Computed values

With ωB97X-D3(BJ), we obtain for the transition state of the gas-phase abstraction Ir(acac)(CO)2 + O → Ir(CH3C(O)CHC(CH2)O)(CO)2 + OH (triplet path, step 1 of 2; acac: acetylacetonate) a d(C–H) for the bond broken by the reaction of 1.28 Å, a Mayer bond order of the C–H bond broken in the reaction of 0.58, a r(O–H) for the bond made in the reaction of 1.24 Å and an O-H Mayer bond order (bond formed by the reaction) of 0.47. With ωB97X-D3(BJ), we obtain for the transition state of the gas-phase abstraction Ir(Me-amd)(CO)2 + H → Ir(CH3NC(CH2)NCH3)(CO)2 + H2 (doublet path; Me-amd: N,N'-dimethylacetamidinate) a r(C–H) for the bond being broken of 1.34 Å, a breaking-bond C-H MBO of 0.49, a forming-bond distance r(H–H) of 0.96 Å and a Mayer bond-order index for the developing H-H bond of 0.50.